- CuMg<sub>4</sub>V<sub>2</sub>O<sub>10</sub> (C2): HSE average volume per atom 10.7 Å3/atom
- PdB (P1): r²SCAN average volume per atom 11.4 Å3/atom
- Hg<sub>2</sub>GeBi<sub>4</sub> (Pm): r2SCAN+rVV10 average volume per atom 31.5 Å3/atom
- Nb<sub>2</sub>SiO<sub>5</sub> (C2/c): r²SCAN average volume per atom 12.0 Å3/atom
- Mg3IrO5 (P21/m), no spin: r²SCAN average volume per atom 9.9 Å3/atom
- Cu4WSe5 (P-1): r2SCAN+rVV10 average volume per atom 21.5 Å3/atom
- Th<sub>8</sub>SbAs<sub>3</sub>O<sub>4</sub>N<sub>4</sub> (P3m1): r2SCAN+rVV10 average volume per atom 20.2 Å3/atom
- V<sub>2</sub>TeSe<sub>3</sub> (Pm): r2SCAN+rVV10 average volume per atom 21.9 Å3/atom
- SrCu2Sn2Bi4 (P4/mmm): r²SCAN average volume per atom 28.2 Å3/atom
- BaSr<sub>3</sub>Pt<sub>3</sub>Au<sub>2</sub> (Cmcm): r²SCAN average volume per atom 27.3 Å3/atom
- Zn3WO5 (P3): r²SCAN average volume per atom 11.4 Å3/atom
- SnMo2O6 (P21/c): r2SCAN+U+rVV10 average volume per atom 11.7 Å3/atom